DFT results

r2SCAN meta-GGA gives Sn$_{7}$Ru$_{2}$Ba$_{3}$ in Cmmm a plasma frequency of 2.38 eV, an RMS Fermi velocity of 3.26 ×10⁵ m/s, a product of resistivity and mean free path of 31.5 ×10⁻¹⁶ Ω m², a minimum plasma frequency of 1.81 eV, a largest principal plasma frequency of 2.88 eV and a ρλ product along the best axis of 22.8 ×10⁻¹⁶ Ω m².
r2SCAN meta-GGA gives Sc3SbP in Pmmn a plasma frequency of 2.29 eV, an RMS Fermi velocity of 2.83 ×10⁵ m/s, a product of resistivity and mean free path of 27.5 ×10⁻¹⁶ Ω m², a minimum plasma frequency of 1.56 eV, a largest principal plasma frequency of 2.95 eV and a ρλ product along the best axis of 16.3 ×10⁻¹⁶ Ω m².